Calculated properties

m-HfO$_2$(-111) surface with mixed hydroxylation, 2.3 bridging and 2.3 terminal OH per nm², reaction O-H* + Ru(EtCp)(dmpd) → O-Ru(EtCp)* + Hdmpd (first ligand exchange; dmpd = 2,4-dimethylpentadienyl), lateral cell area of 1.31 nm²
functional: r2SCAN+rVV10
length of the newly formed Ru-O bond in the product: 1.86 angstrom

amorphous In2O3, O atom (bonded to 5 In; to 4 In without the defect; 2.38 Å from the defect) at interstitial H (charge -1; as H on metal; nearest metals In at 1.8 Å, In at 2.0 Å, In at 2.2 Å, In at 3.0 Å and In at 3.4 Å)
functional: HSE06 on r2SCAN geometries
remark: such values missed their lab check; a learned potential made the glass; usually not the lowest form at this charge; includes a lasting rearrangement of the glass
¹⁷O QCC (C_Q): -2.35 MHz

gas-phase reaction Pt(CO)3(CNMe) → Pt(CO)3 + CNMe, CNMe: methyl isocyanide
functional: ωB97M(2)//PBE0-D3(BJ)
remark: not checked against measurements
bond dissociation enthalpy (BDE) at 298 K: 79.6 kJ/mol

CsCl-type PdIn, cell and coordinates from the r²SCAN meta-GGA
functional: LAK + Boltzmann transport with a constant relaxation time
remark: the same calculation in r2SCAN missed its lab check on Hall coefficients for a constant mean free path
ordinary R$_H$ at 295 K (low-field limit, negative if electron-like): 0.496 ×10⁻¹⁰ m³/C

amorphous indium gallium oxide with an atomic In:Ga ratio of 1:5, Ga atom (bonded to 5 O; to 6 O without the defect; 3.44 Å from the defect) at interstitial H (charge -1; as H on metal; nearest metals Ga at 1.6 Å, Ga at 2.0 Å, Ga at 2.4 Å, In at 3.1 Å and Ga at 3.2 Å)
functional: r²SCAN
remark: not checked against measurements; a learned potential made the glass; usually not the lowest form at this charge; without the cell's charged background, about 0.2 eV higher per unit of positive charge; with the core hole its sign may differ
initial-state Ga 1s core-level shift (CLS) from the mean Ga binding energy in the defect-free film: -0.13 eV
initial-state ΔBE(Ga 1s) vs. the same atom without the defect: 0.09 eV

CdF2(111), reaction Cd* + 2 F* + CH3COOH(g) → Cd vacancy + CdF(CH3COO)(g) + HF(g) at a top Cd atom (originally bonded to 7 F), 1.50 nm² cell
functional: HSE06-D3(BJ)//r2SCAN+rVV10
remark: r2SCAN+rVV10 missed its lab check on which materials etch
overall reaction energy, normalized per atom removed: 3.88 eV

wurtzite ZnO [P63mc], vacancy of Zn, charge -1, spin 1/2, about Cs symmetry, nucleus: Zn with 4 O at 1.96 to 1.98 Å, 4.82 Å from the atom with the most spin, mean of 2 alike
functional: DD-PBE0 on HSE06 geometries
remark: the sign means little, as η is near 1
⁶⁷Zn quadrupolar coupling constant C$_Q$: 2.84 MHz

nitrided SiO2 on Si(001), Si dangling bond (backed by three Si, a model of the Pb1 centre) with added F near the interface, 0.6 Å into the Si from interface 2
functional: r²SCAN
remark: one site in one model; the site was built around H, so may be tight; a lower structure may be missing; not checked against measurements
energy of the passivation reaction with respect to free F$_2$ molecules, for a Fermi level at the center of the Si bandgap (negative values exothermic): -4.96 eV
passivation reaction energy ΔE$_r$ (products minus reactants, HF source, 1/2 H$_2$ by-product, E$_F$ at mid-gap of Si): -2.14 eV